BP (boron monophosphide) (F-43m), negative Frank partial dislocation, (111) stacking fault bounded by 1/3⟨111⟩ partials running along ⟨110⟩, minimum-energy core found, arrayed dipoles with a core-to-core spacing of 13 Å | DFT (r2SCAN) (remark: not checked against measurements) | d_min(B-P) at the P core 1.89 angstrom | largest B–P bond distance at the P core 2.21 angstrom | shortest P-P bond length at the P core 2.28 angstrom | largest P–P bond distance at the P core 2.44 angstrom